Computed values

According to DFT (PBEsol), rhombohedral CoAlO3 (R-3, #148) has a wavenumber of the lowest-lying optical phonon at the Brillouin zone centre (negative if imaginary) of 307.5 1/cm.
According to DFT (PBEsol), rhombohedral PbFe2TiO6 (R3, #146) has a largest local spin magnetic moment μ_spin of 3.633 μ_B.
According to DFT (PBEsol), rhombohedral Ge3Si3N8 (R3, #146) has a lattice parameter a of 9.377 Å, a lattice parameter c of 5.758 Å, a mass per unit volume of 4.706 g cm⁻³, an average nearest-neighbour interatomic distance of 1.766 Å, a smallest first-neighbour distance of silicon of 1.735 Å and a largest Si–ligand distance in the first coordination shell of 1.788 Å.
According to DFT (PBEsol), trigonal TiSiC2 (P3m1, #156) ((0001) plane strained biaxially by +3%) has a volume of 12 Å3/atom.